Formula	Space group	Case	Theory	Remark	Average electron effective mass [m₀]
Pb4CdS4Te	I4/m	-	DFT (r2SCAN)	-	0.23
BeZn4Se5	I-4	on the lattice of BeCd4Se5	DFT-PBEsol	-	0.09
K2ZnCl2Br2	I4/mmm	-	DFT (r2SCAN)	-	0.49
Rb2LaYTe4	P2/m	-	MS1	doubtful	0.57
Ca2OF2	P-3m1	-	DFT-PBEsol	-	0.47
AlO	Imm2	on the lattice of GaO	r2SCAN-L	doubtful	0.84
Ba3CaHf2O8	P-3m1	-	TPSS	-	0.42
B5SbAs4	R3m	-	SCAN	-	0.29